Simulation summary

With harmonic transition-state theory on r²SCAN+rVV10//rev-vdW-DF2, we obtain for the reaction MoCp(CO)2* → Mo(CO)2* + (Cp)* on Mo(110) precovered with 11.4 O per nm² (1.75 nm² cell) (remark: the same calculation in rev-vdW-DF2 missed its lab check on clean surfaces' barriers; the layer rearranges into a higher form than its reference, and a lower one may exist; the layer has a lower arrangement that the search missed; the barrier may be far too high, as the path may not begin at the reactant's lowest pose; the surface itself rearranges; the saddle is mainly another motion than the bond's breaking) a log10 of the backward rate constant in s⁻¹ (300 °C, per site at unit coverages) of -0.9.

Calculations on an O vacancy near the interface of HfO2/SiO2 on Si(001) (model 2) (2.8 Å into the amorphous SiO2 from interface 3, the second interface of SiO2 with HfO2, at a site bonded to 2 Si) with HSE06 (remark: one site in one model) yield a net spin moment (charge state +2) of 0.00 μB and a shortest distance across the vacancy, Si-Si (charge state +2) of 4.66 Å.

With ωB97X-D3(BJ), we obtain for the gas-phase proton-transfer reaction TaClI$_{4}$ + HCl → TaCl$_{2}$I$_{3}$ + HI a Ta-Cl distance (new bond in the first product) of 2.31 Å, a Ta-Cl Mayer bond order (new bond in the first product) of 1.17, a Hirshfeld charge on the Ta in the first product of 0.42 e, a H-I distance (new bond in the second product) of 1.61 Å and a H-I Mayer bond order (new bond in the second product) of 0.99.

Calculations on a Zn atom (bonded to 5 O; 3.90 Å from the defect) at an O vacancy (charge 0; the missing O was bonded to 3 In and 1 Ga; nearest metals In at 1.5 Å, Ga at 1.8 Å, In at 2.3 Å, In at 2.4 Å and Zn at 3.0 Å) in amorphous In-Ga-Zn oxide (In:Ga:Zn = 3:1:2) with r2SCAN (remark: such values missed their lab check; a learned potential made the glass; it may ionize in a larger cell; the sign means little, as η is near 1) yield a quadrupole coupling C_Q of ⁶⁷Zn of -13.9 MHz and a field-gradient asymmetry η of 0.99.

With rev-vdW-DF2, we obtain for the band of the symmetric Si-Cl stretch of Cl bonded to Si (mixed with the Ge-Si stretch of Si bonded to three Cl and Ge; one mode per cell) at the reacting site after the step SiCl2(g) + Cl* → SiCl3* (at a surface Ge atom next to Ge) on (2×1) phase of Cl-covered Si(001) (2.4 nm² cell) (remark: the product may have lower forms) a mean length of the stretching bonds of 2.052 Å.

With rev-vdW-DF2, we obtain for the band of the skeletal bend at Hf bonded to five O (mixed with the Hf-O stretch of O bonded to C and two Hf; 2 modes per cell) at the reacting site after the step O-H* + Hf(OMe)4 → O-Hf(OMe)3* + MeOH on hydroxylated m-HfO$_{2}$($\bar{1}$11) (2.3 terminal OH and 2.3 μ-OH per nm²) (1.3 nm² cell) (remark: not checked against measurements; the product may have lower forms; less sure, as it couples to atoms that were held) an infrared intensity (per cell, field normal to the surface) of 15 km/mol.

With r²SCAN ΔSCF on r²SCAN+rVV10 geometries, we obtain for an O atom (in ClMoO2; bonded to Mo, and to Ti of the surface) of reacted MoO2Cl2 (split into ClMoO2 (on O and Ti) and Cl (on Ti)) on clean rutile TiO$_{2}$(110) surface (coverage 0.87 per nm²) (remark: not checked against measurements; other products may be lower) a core-level O 1s binding-energy shift (relative to O bonded to Mo in gaseous MoO2Cl2) of -1.46 eV, an initial-state part of the O 1s shift (relative to O bonded to Mo in gaseous MoO2Cl2) of 0.06 eV and a final-state (screening) part of the O 1s shift (relative to O bonded to Mo in gaseous MoO2Cl2) of -1.52 eV.

With r²SCAN+rVV10, we obtain for the reaction Y-O-H* + Zr(NMe2)4 → Y-O-Zr(NMe2)3* + HNMe2 (next cycle's ligand exchange; following O-H* + YCp3 → O-Y(C5H5)2* + CpH and then O-Y(C5H5)2* + H2O → O-Y(C5H5)(OH)* + CpH and then O-Y(C5H5)(OH)* + H2O → O-Y(OH)2* + CpH; the grafted Y is bonded to three O and one OH of the surface) on α-cristobalite SiO$_{2}$(101) with a single-silanol surface concentration of 4.9 × 10¹⁴ cm⁻² (1.63 nm² cell) (remark: not checked against measurements; a surface group had already gained or lost an atom, unlike in the equation; the starting fragment isn't quite the equation's) an adsorption energy before reaction (negative if bound) of -2.04 eV, a reaction energy (from the separated reactants to the separated products) of -1.47 eV, a reaction energy (from the separated reactants to the adsorbed products, before desorption) of -2.45 eV and a desorption energy of the gaseous product of 0.98 eV.

Calculations on Y replacing Ge (Y$_\text{Ge}$) in argutite (germanium(IV) oxide) (charge +1, spin 1, about C2v symmetry, nucleus: O with 2 Ge at 1.94 to 1.98 Å and 1 Y at 2.32 Å, with the most spin, mean of 2 alike) with HSE06 yield a principal ¹⁷O hyperfine value (smallest in size) of 35.0 MHz, a principal ¹⁷O hyperfine value (middle in size) of 36.5 MHz, a principal ¹⁷O hyperfine value (largest in size) of -152 MHz and a core-polarization part of the isotropic ¹⁷O hyperfine coupling of 53.2 MHz.

Calculations on intact Si–O bond near the amorphous La$_{2}$O$_{3}$/amorphous SiO$_{2}$ interface (2.7 Å into the amorphous SiO2 from interface 1, total charge 0, reaction: among the atoms of Si-O + HF, a step that breaks La-F, La-O, La-O, La-O, La-F, O-Si and O-H and forms La-O, La-O, La-O, La-O, La-H, O-H and Si-F) with r2SCAN (remark: one path at one site in one model; a more direct path may be much lower; may include a change elsewhere in the stack; the top is that of the reactants' approach, before the bond breaks; not checked against measurements) yield a forward barrier of 0.99 eV and a reverse barrier of 0.45 eV.

With HSE06, we obtain for a Zn interstitial defect (Zn$_\text{i}$) in beta-gallium sesquioxide (space group C2/m) (charge +2) an on-site force constant of Zn (softest direction) of 6.4 eV/Å², an on-site force constant of Zn (intermediate direction) of 15.9 eV/Å² and an on-site force constant of Zn (stiffest direction) of 22.9 eV/Å².

Calculations on the prereaction complex for gas-phase formation of BBr2NHN(CH3)2 and HBr from BBr3 and (CH3)2NNH2 by protonolysis (calculated as a singlet) with r²SCAN-D4//ωB97X-D3(BJ) (remark: not checked against measurements) yield an enthalpy at 298 K relative to the separated reactants of -134.9 kJ/mol.

Calculations on an ordered monolayer of the amine C6H7N (R-NH2 → RNH2*, R = phenyl) on adsorbate-free RuAl(110) (3.99 molecules per nm², 2 per cell) with rev-vdW-DF2 (remark: this kind of calculation missed its lab check; r2SCAN+rVV10's magnetism here may be an artefact) yield a monolayer thickness (from the uncoated surface's top atom to the molecules', not counting H) of 4.8 Å.

With HSE06, we obtain for interstitial O in amorphous Ga-Zn oxide (Ga:Zn = 2:1) (mean over sites) (remark: a learned potential made the glass; not checked against measurements; it may sooner change its charge at most sites; a lower hop is often missed) a lowest single-hop barrier (charge 0, the O-O bond passes to another pair of O) of 1.39 eV.

Calculations on an O atom (bonded to 1 In, 1 Ga and 2 Zn; 2.50 Å from the defect) at an O vacancy with one H 2.6 Å away (charge -1; as H on metal; the missing O was bonded to 3 In and 1 Zn; the metals nearest to the vacant site are In at 1.8 Å, Zn at 2.3 Å, In at 2.3 Å, In at 2.6 Å and Zn at 2.8 Å) in amorphous In-Ga-Zn-O (In:Ga:Zn = 2:1:3) with r2SCAN (remark: not checked against measurements; a learned potential made the glass; it may ionize in a larger cell; metals trap two of the electrons, and in HSE06 such forms are almost never as stable as charge +1; without the cell's charged background, about 0.2 eV higher per unit of positive charge; with the core hole its sign may differ) yield an initial-state O 1s binding-energy shift (relative to its element's mean in the defect-free film) of 0.70 eV and an initial-state O 1s binding-energy shift (relative to the same atom without the defect) of -0.03 eV.

With RPBE//rev-vdW-DF2, we obtain for the reaction Al(CH3CH(CH2)CH3)2I* → Al(CH3CH(CH2)CH3)2* + I* on Al-terminated D023-ZrAl3(110) (remark: this method puts whole depositions too far uphill) a reaction energy (each species adsorbed separately) of -0.37 eV.

Calculations on an O atom (bonded to 2 Zr at 1.94 to 1.96 Å with an angle of 164°; 2.5 Å from the defect's centre; 3.3 Å into the amorphous ZrO2 from the interface) at an O vacancy (charge +1; spin moment 1 μB; 5.7 Å into the amorphous ZrO2 from the interface) in a stack of a-ZrO$_{2}$-coated a-Al$_{2}$O$_{3}$ with PBEsol ΔSCF on HSE06 geometries (remark: atoms' shifts narrowly missed their lab check; one small model of the interface; the mean of any spin-split line) yield a core-level O 1s binding-energy shift (relative to the same atom without the defect) of 0.27 eV.

With rev-vdW-DF2, we obtain for the reaction Al(CH3CH(CH2)CH3)3* + Ni(tmeda)Cl2* → Al(CH3CH(CH2)CH3)3Cl* + Ni(tmeda)Cl* on Al-terminated Ni2Al3(10-11) (tmeda: tetramethylethylenediamine) (remark: this method puts whole depositions too far uphill) a reaction energy (each species adsorbed separately) of -0.42 eV.

With r2SCAN, we obtain for nitrogen at the coincidence-lattice interface of copper (111) with the oxygen-terminated (0001) face of α-quartz SiO$_{2}$ (one solute atom per 0.66 nm², matched at 4:1 surface cells, rotated by 0°, SiO2 strained by 2.8% and 2.8%) (remark: not checked against measurements; an idealized interface, with no sites tried inside the SiO2) a segregation energy from an interstitial site in bulk Cu (negative if bound) (most stable site) of -0.62 eV.

Calculations on H$_{3}$O⁺-driven hydrolytic Si–O bond breaking in aqueous solution for Si(CF$_{3}$)(OH)$_{2}$–OSiH$_{3}$, a cluster model of a low-k film or silane monolayer (3 further explicit waters, etchant at 1 mol/L, associative path) with LC-ωPBE-D3(BJ)/SMD//B3LYP-D4 (remark: this method missed its lab check; the change with temperature is unreliable; probably too high, as the hydronium must stay beside the bond) yield a log10 of the Eyring rate per bond in s⁻¹ (80 °C, 1 mol/L of etchant) of -1.7 and a log10 of the Eyring rate per bond in s⁻¹ (160 °C, 1 mol/L of etchant) of -0.9.

Calculations on Al3Sc (space group Pm-3m) (L12 structure, in shear on (001) along [110], other stresses relaxed) with PBEsol yield a true shear stress (at 1.4% shear strain) of 1.13 GPa, a true shear stress (at 3.5% shear strain) of 2.76 GPa, a true shear stress (at 7% shear strain) of 5.21 GPa, a true shear stress (at 10.5% shear strain) of 7.45 GPa, a true shear stress (at 14% shear strain) of 9.32 GPa and a true shear stress (at 17.5% shear strain) of 10.2 GPa.

With r²SCAN on HSE06 geometries, we obtain for the La–La complex (La$_\text{Zr}$–La$_\text{Zr}$) in zircon (ZrSiO$_{4}$) (charge +2, spin 2, about C2 symmetry, nucleus: O with 1 Si at 1.67 Å and 2 Zr at 2.24 to 2.32 Å, 5.67 Å from the atom with the most spin, mean of 2 alike) (remark: the defect's images may have set the spin's place; in a test radical the isotropic part was over 25% off the all-electron value) an isotropic ¹⁷O hyperfine coupling a of -17.3 MHz and an axial ¹⁷O hyperfine coupling b (A∥ = a + 2b) of -15.2 MHz.

With LAK on r²SCAN geometries, we obtain for an In atom (neighbours O at 2.10, 2.11, 2.12 and 2.16 Å; H at 1.99 Å; nearest metal In at 3.09 Å; 1.99 Å from the defect) at an O vacancy holding two H (charge 0; as two H on metals; the missing O was bonded to 4 In; nearest metals In at 2.0 Å, In at 2.2 Å, In at 2.3 Å, In at 2.4 Å and In at 3.3 Å) in non-crystalline In$_{2}$O$_{3}$ (remark: such values missed their lab check, which had only other elements; a learned potential made the glass) a quadrupole coupling C_Q of ¹¹⁵In of -148 MHz and a field-gradient asymmetry η of 0.12.

Calculations on N diffusion along the Σ3 (112)[1-10] symmetric tilt grain boundary in bcc Ta with RPBE (remark: the same calculation in r2SCAN missed its lab check) yield an energy of the substitutional N above the most stable state of N there of 2.64 eV and an energy of the interstitial N above the most stable state of N there of 0.00 eV.

Calculations on an O atom (neighbours Ga at 1.99 Å (which has 4 O), In at 2.16 Å (5 O), In at 2.20 Å (5 O), In at 2.28 Å (4 O); 3.99 Å from the defect) at an O vacancy (charge 0; the missing O was bonded to 3 In; nearest metals In at 1.7 Å, In at 2.0 Å, In at 2.2 Å, In at 3.2 Å and In at 3.3 Å) in In-Ga-O in the amorphous phase (In:Ga at. ratio 2:1) with LAK on r²SCAN geometries (remark: such values missed their lab check; a learned potential made the glass) yield a quadrupole coupling C_Q of ¹⁷O of -3.48 MHz and a field-gradient asymmetry η of 0.56.

With r2SCAN, we obtain for Sc on Si's site next to interstitial F in 4H-SiC (space group P63mc) (in its lowest form at each charge) (remark: not checked against measurements) a relaxation volume (charge 0) of 19.8 Å³, a slope of the formation energy with tensile biaxial strain in the (001) plane (charge 0) of -427 meV/%, a slope of the formation energy with tensile strain under uniaxial stress along [100] (charge 0, minimum over orientations) of -172 meV/% and a slope of the formation energy with tensile strain under uniaxial stress along [100] (charge 0, maximum over orientations) of -169 meV/%.

Calculations on the addition channel of the gas-phase RuOF$_{4}$ + HBr reaction leading to Ru(OH)BrF$_{4}$ with ωB97M-V//ωB97X-D3(BJ) (remark: not checked against measurements; spin-contaminated; a far lower saddle may exist) yield an activation enthalpy at 298 K (from separated reactants, singlet path) of 149.2 kJ/mol.

Calculations on an O atom (in HOZn; bonded to H and Zn, and to Zn of the surface) of the adsorbed product of the step O-ZnMe* + H2O → O-Zn(OH)* + CH4 (earlier: ZnMe2 binds at O-H and loses Me as CH4) on (0001) face of wurtzite-structure ZnO after hydroxylation, carrying 5.6 OH bridges per nm² (coverage 0.92 per nm²) with r²SCAN+rVV10 (remark: the slab has an unscreened polarization field; the product may have lower forms) yield a bond length O-H of 0.96 Å, a bond length O-Zn of 1.94 Å, a bond length O-Zn (to the surface) of 2.03 Å and a height above the adsorbate-free surface's top heavy atom of 0.6 Å.

With HSE06//r²SCAN+rVV10, we obtain for the reaction O(surface) + 1/2 S2(g) → S(surface) + 1/2 O2(g) on initially bare rutile SnO2(110), after replacing 3.1 O per nm² by S (1.29 nm² cell) (remark: not checked against measurements; sensitive to the slab's thickness) a mean reaction energy (from zero up to this coverage) of 1.12 eV.

Calculations on the recoil ejection of Al from the surface of AlN(10$\bar{1}$0) with every top-layer Al capped by one OH group and every top-layer N capped by one H (kick along the outward normal to the Al atom, which has 4 Al-N bonds to the surface and lies 3.09 Å below the highest atom, 0.93 nm² cell at 0 K, one trajectory after a recoil of 24.74 eV) with r²SCAN molecular dynamics yield a kinetic energy of the Al along the normal (at 33.95 fs) of 7.85 eV, a kinetic energy of the Al along the normal (at 40.93 fs) of 6.65 eV, a kinetic energy of the Al along the normal (at 48.95 fs) of 5.35 eV, a kinetic energy of the Al along the normal (at 57.21 fs) of 3.94 eV, a kinetic energy of the Al along the normal (at 68.11 fs) of 2.50 eV and a kinetic energy of the Al along the normal (at 81.44 fs) of 1.62 eV.

Calculations on Zn interstitial in a-SiOCN with 11% H (Fermi level at mid-gap) with DD-PBE0 on r²SCAN geometries (remark: not checked against measurements; the glass is a bond-switching model; no lower charge was tried) yield a most stable charge state of 0.00 e.

With ωB97M-V//ωB97X-D3(BJ), we obtain for the gas-phase protolysis AlH(CH3)2 + PH3 → Al(CH3)2(PH2) + H2 (remark: this method missed its lab check on activation energies) an activation enthalpy at 298 K (from separated reactants, singlet path) of 67.6 kJ/mol.